1. ordered MgS₀.₅Te₀.₅ in R3m, no. 160: LDA (remark: doubtful: it includes the strain energy of another functional's geometry) energy relative to the P3m1 structure 7.16 meV/atom
2. ordered MgSe₀.₅Te₀.₅ in R-3m, no. 166: WC (remark: doubtful: it includes the strain energy of another functional's geometry) energy relative to the P3m1 structure -18.59 meV/atom
3. ZrSSe in P6₃mc, no. 186: r2SCAN+D3(BJ) energy relative to the P3m1 structure 4.81 meV/atom
4. AgGaS₂ in R3m, no. 160: HSE06 (remark: doubtful: it includes the strain energy of another functional's geometry) energy relative to the P3m1 structure 25.16 meV/atom